Calculated properties

The (0001) surface of Zr2MnFe3 (R-3m) was studied in r²SCAN, where its surface energy per unit area equals 2.3 J/m^2.
Within HSE06, with r²SCAN's spin-orbit correction, ZnAlSbTe (Pmn2₁) (light: 520, lifetime: 1, gap: HSE06, bands: semilocal) is found to have a calculated absorber band gap in the cell of 1.98 eV.
Within HSE, Zn4Se3S (P-43m) is found to have a calculated direct gap E_g^dir of 2.51 eV, a bandgap calculated with spin–orbit coupling (SOC) of 2.39 eV, a ρ_calc of 4.93 g cm⁻³ and a decomposition energy (negative if stable) of 8 meV/atom.
Mo₂S₃ (molybdenum sesquisulfide) (P2₁/m) was studied in r²SCAN, where its ρ_calc equals 5.73 g cm⁻³, its decomposition energy (negative if stable) equals 63 meV/atom, its cohesive energy of the solid equals 4.84 eV per atom and its electronic DOS g(E_F) equals 0.33 per eV per atom. When it is measured, the density is 5.806 g/cm³ (x-ray).
Within the RPA on formation and cohesion (on r²SCAN's orbitals), Zr3Al3C5 (P63/mmc) is found to have a cohesive energy E_coh from ACFDT-RPA of 6.46 eV per atom.
Within r²SCAN, Nb4Fe3 (P6/mmm) is found to have a modulus of rigidity of 82 GPa and a Young's modulus of 210 GPa.
Within r²SCAN, the (011) Rh₄InAs₃ surface (Pm) is found to have a surface energy per unit area of 1.2 J/m^2.
Within r²SCAN+U, SrMgFe₄O₇ (Cc) is found to have a heat of formation of -2.0 eV per atom.
Within r²SCAN, Rb₃Ir₂H₉ (P6₃/mmc) is found to have a heat of formation of -0.4 eV per atom.
MgCN₂ (magnesium cyanamide) (R3̄m) was studied in diffusion Monte Carlo on cohesion (with LDA's fixed nodes, against r²SCAN+rVV10), where its change in cohesive energy on going from DFT to diffusion QMC equals -0.13 eV per atom.
Within r²SCAN, the (010) ordered Sn₀.₅Ge₀.₅O₂ surface (Cmmm) is found to have a surface energy per unit area of 1.3 J/m^2.
Within r²SCAN, Zr₂FeCo₃ (R3̄m) is found to have a modulus of rigidity of 61 GPa and a Young's modulus of 161 GPa.